Ge at the (11-24)[1-100] symmetric tilt grain boundary in hcp Ru, substituting on the most open Ru site, one solute atom per 0.65 nm² / DFT-r2SCAN (remark: this method missed its lab check) / segregation energy ΔE_seg from a bulk Ru substitutional site (negative if bound): -0.52 eV